Computed values

[r²SCAN] Ba4HfZrTi2O12 [Amm2]: calculated band-gap energy = 2.8 eV
[PBE] CoHfPZr [P21/m, monoclinic]: unit cell dimension a = 5.229 Å, cell parameter along the b axis = 3.619 Å, c-axis lattice parameter = 7.383 Å, crystal density = 9.088 g cm⁻³, average nearest-neighbor distance = 2.481 Å, cell angle beta (conventional cell) = 109.9 deg
[vdW-DF2] HfSn2GeO8 [Cm]: cell volume per atom = 14 Å³ per atom
[LDA] quartz-type gallium(III) arsenate (remark: doubtful: it includes the strain energy of another functional's geometry): enthalpy of formation = -1.6 eV atom⁻¹ [experimental value: formation enthalpy = -240.6 kcal/mol, or -1.739 eV/atom (298 K)]
[PET-OMat-S (machine-learned potential)] Ti2TaRh6Pt3 [Pmm2]: G_VRH = 139.5 GPa, polycrystalline Young's modulus (Hill) = 350.5 GPa, Hill-averaged Poisson ratio = 0.256, isotropic aggregate VP = 5.535 km s⁻¹, vt (polycrystal) = 3.170 km s⁻¹, Debye temperature derived from elastic moduli = 427.6 K
[PET-MAD-S 1.6 (machine-learned potential)] niobium(IV) oxide [I41/amd, tetragonal], ε = +1% along [110], all other strain components zero: strain energy per atom = 1.318 meV/atom, uniaxial stress (+ tensile, − compressive) = 3.575 GPa
[WC] L12 Ag3Au [Pm-3m, cubic], in the Ag3In lattice: mean density of states in a window of roughly ±0.2 eV centred on EF = 0.274 states/eV per atom, G_VRH = 27.68 GPa, polycrystalline Young's modulus (Hill) = 75.57 GPa, single-crystal elastic constant C11 = 111.1 GPa, single-crystal elastic constant C12 = 84.48 GPa, single-crystal elastic constant C44 = 44.93 GPa
[r²SCAN] fcc palladium, under 2.5 GPa pressure: mean density of states in a window of roughly ±0.2 eV centred on EF = 1.999 states/eV per atom, Fermi-surface average of vF = 3.014 10⁵ m/s
[PBE0] KNbO3 [Pm-3m], on the lattice of AgNbO3: calculated lowest direct bandgap = 4.360 eV
[PBEsol] CdO2Pb, 2D sheet, ε_biax = -1% in plane: electron effective mass m* = 0.72 m_e
[GW (G0W0@PBE)] 2H-gallium monoarsenide, +3.6% axial strain in the [0001] direction: calculated band-gap energy = 0.5 eV [experimental value: unstrained GaAs (sphalerite, F-43m): band gap = 1.43 eV (at Γ)]
[MACE-MPA-0 (machine-learned potential)] CN2Nb2Ta [P-6m2, hexagonal]: single-crystal elastic constant C44 = 76.19 GPa, Hill-averaged Poisson ratio = 0.342, isotropic aggregate VP = 6.883 km s⁻¹, vt (polycrystal) = 3.375 km s⁻¹, Debye temperature derived from elastic moduli = 506.1 K